| formula | symmetry | functional | result |
|---|---|---|---|
| titanium platinum nitride Ti2PtN | Cmcm, no. 63 | DFT-r2SCAN | ε′(633 nm) 3.9; imaginary part of the dielectric constant at a wavelength of 633 nm 24 |
| bismuth indium niobium oxide Bi2InNbO7 | Imma, no. 74 | DFT-r2SCAN | pressure derivative of the band gap -12.0 meV/GPa; theoretical slope of Eg versus the natural logarithm of volume 1.89 eV; theoretical volume deformation potential of the minimum direct band gap 1.89 eV; bulk modulus under hydrostatic loading 158 GPa |